Simulation summary

An H atom (neighbours In at 1.80 Å (which has 5 O), In at 2.18 Å (5 O); nearest O at 2.56 and 2.65 Å) at interstitial H (charge -1; as H on metal; nearest metals In at 1.8 Å, In at 2.2 Å, In at 2.8 Å, Ga at 3.6 Å and In at 3.6 Å) in amorphous In-Ga-Zn oxide (In:Ga:Zn = 3:1:1) was studied in LAK on r2SCAN geometries (remark: such values missed their lab check, which had only other elements; a learned potential made the glass; the structure isn't a minimum in HSE06; usually not the lowest form at this charge; includes a lasting rearrangement of the glass), where its C_Q (e²qQ/h) of ²H equals 0.048 MHz and its electric-field-gradient (EFG) asymmetry η equals 0.60.
An H atom (of a hydroxyl; nearest O at 0.976 and 2.14 Å; its O has Zn at 1.92 Å (which has 4 O), Zn at 2.11 Å (4 O), Zn at 2.21 Å (4 O)) at interstitial H (charge +1; as a hydroxyl; nearest metals Zn at 2.4 Å, Zn at 2.4 Å, Zn at 2.4 Å, Zn at 2.7 Å and Ga at 2.7 Å) in amorphous Ga-Zn oxide (Ga:Zn = 1:1) was studied in HSE06 on r2SCAN geometries (remark: such values missed their lab check, which had only other elements; a learned potential made the glass), where its C_Q (e²qQ/h) of ²H equals 0.268 MHz and its electric-field-gradient (EFG) asymmetry η equals 0.06.
An H atom (of a hydroxyl; nearest O at 0.991 and 1.85 Å; its O has In at 2.12 Å (which has 5 O), In at 2.14 Å (5 O), In at 2.63 Å (6 O)) at interstitial H (charge +1; as a hydroxyl; nearest metals Ga at 2.6 Å, In at 2.7 Å, In at 2.8 Å, In at 2.9 Å and Zn at 3.3 Å) in amorphous In-Ga-Zn oxide (In:Ga:Zn = 5:1:6) was studied in r2SCAN (remark: such values missed their lab check, which had only other elements; a learned potential made the glass), where its C_Q (e²qQ/h) of ²H equals 0.221 MHz and its electric-field-gradient (EFG) asymmetry η equals 0.04.
Within LAK on r2SCAN geometries, an H atom (neighbours Zn at 1.71 Å (which has 3 O), Zn at 1.74 Å (3 O); nearest O at 2.61 and 2.93 Å) at an O vacancy holding two H (charge 0; as two H on metals; the missing O was bonded to 4 Zn; nearest metals Zn at 1.8 Å, Zn at 2.1 Å, Zn at 2.4 Å, Zn at 2.8 Å and Ga at 3.4 Å) in amorphous multicomponent oxide with In, Ga and Zn cations in a mole ratio of 1:3:6 (remark: such values missed their lab check, which had only other elements; a learned potential made the glass) is found to have a C_Q (e²qQ/h) of ²H of -0.036 MHz and an electric-field-gradient (EFG) asymmetry η of 0.63.